First-principles data

HSE gives NbW4Mo [C2/m, no. 12] (6 GPa) a computed energy band gap of 0.0 eV.